compound, case, functional, remark, "log10(equilibrium coverage) of the molecularly adsorbed species at 400 °C, as a fraction of sites and with reactions neglected"
clean Cu(111), "MoO2Cl2 adsorbed on a full inhibitor layer of butylphosphonic acid (bound by BuPO3H2 → PC4H10O3* + ½ H2; 5.4 per nm²), in-plane cell area 1.48 nm², pressure of the gas 10 Pa", transition-state theory on r2SCAN+rVV10, not checked against measurements; with estimated vibrations, -10.5